DFT results

Calculations on Ni2RhPt [P4/mmm] with r2SCAN yield a magnetic moment of 0.77 μB per atom.
Calculations on a (2 1 0)-oriented surface of NiPSe [P213] (nonmagnetic calculation) with r2SCAN yield a work function of 5.12 eV.